DFT results

We ran rev-vdW-DF2 on NbH3Cp2 adsorbed on Si-terminated NbSi2(10-12) and found that its zero-point energy change on adsorption is -0.01 eV, its net Bader charge on the adsorbate is 0.02 e, its work function change on adsorption (one adsorbate per 2.05 nm²) is -1.39 eV and its highest harmonic wavenumber of the adsorbate is 3163 cm-1.
When a Ga atom (bonded to 4 O; 2.49 Å from the defect) at interstitial H (charge -1; as a hydroxyl; nearest metals Zn at 2.4 Å, Ga at 2.5 Å, Ga at 2.6 Å, In at 2.8 Å and Ga at 2.8 Å) in amorphous In-Ga-Zn oxide (In:Ga:Zn = 2:1:2) is calculated with r²SCAN (remark: such values missed their lab check; a learned potential made the glass; the structure isn't a minimum in HSE06; it may ionize in a larger cell; metals trap two of the electrons, and in HSE06 such forms are almost never as stable as charge +1; includes a lasting rearrangement of the glass), the quadrupole coupling C_Q of ⁷¹Ga is -12.5 MHz and the field-gradient asymmetry η is 0.83.
We ran B2GP-PLYP-D3(BJ)//ωB97X-D3(BJ) on the gas-phase dissociative ionization e⁻ + Mg(OH)(OtBu) → Mg(OH) + OtBu⁺ (rearranged) + 2 e⁻ (remark: not checked against measurements) and found that its thermochemical threshold energy at 0 K is 9.98 eV.
When an Os dopant on a Ga site (Os_Ga) in wurtzite gallium nitride (space group #186) (N↑ − N↓ equivalent to 2 μB at q = +3 and 1 μB at q = +2) is calculated with DD-r²SCAN, the mass-weighted displacement ΔQ between the charge states (+3/+2) is 1.73 amu^½ Å and the largest displacement of an atom between the charge states (+3/+2) is 0.08 Å.
When the In–Hf pair (neutral atoms, isolated) (b = 0 trajectory on the lowest electronic state found, as a function of relative translational energy) is calculated with scalar-relativistic PBE0 (remark: not checked against measurements), the distance of closest approach (at 300 eV) is 0.970 Å, the distance of closest approach (at 1000 eV) is 0.731 Å and the distance of closest approach (at 3000 eV) is 0.538 Å.
When the Ne–W pair (neutral atoms, isolated) (spin-polarized (unrestricted), lowest state found) is calculated with scalar-relativistic ωB97M-V (remark: unlike r2SCAN's), the net number of unpaired spins (2 Å apart) is 4, the net number of unpaired spins (2.2 Å apart) is 4 and the net number of unpaired spins (2.4 Å apart) is 4.
When the reaction Ru(PhEt)(Et-chd) → Ru(PhEt)* + Et-chd* (Ru(PhEt)(Et-chd) = (1-ethyl-1,4-cyclohexadiene)(ethylbenzene)ruthenium) at a full inhibitor layer of 3-hexyne (bound by hexyne → C6H9* + ½ H2; 3.2 per nm²), less one molecule per cell, on bare Ru(0001) (1.57 nm² cell, gas at 10 Pa) is calculated with transition-state theory on r²SCAN+rVV10 (remark: not checked against measurements; from a constrained structure, not a true saddle; the final products' energy is unknown; with estimated vibrations), the log10 of the net rate per site in s⁻¹, ignoring competing reactions (150 °C) is -46.2, the log10 of the net rate per site in s⁻¹, ignoring competing reactions (250 °C) is -37.4 and the log10 of the net rate per site in s⁻¹, ignoring competing reactions (350 °C) is -31.4.
We ran r²SCAN+rVV10 on Fe/h-BN (one Fe atom, pristine unsupported monolayer) (transition-state structure for through-plane migration across the sheet) and found that its distance from the sheet's mid-plane is 0.08 Å, its Bader charge of Fe is 0.64 e, its Hirshfeld moment of Fe is 2.19 μB, its net spin moment is 2 μB, its shortest Fe-N distance is 1.82 Å and its shortest Fe-B distance is 1.86 Å.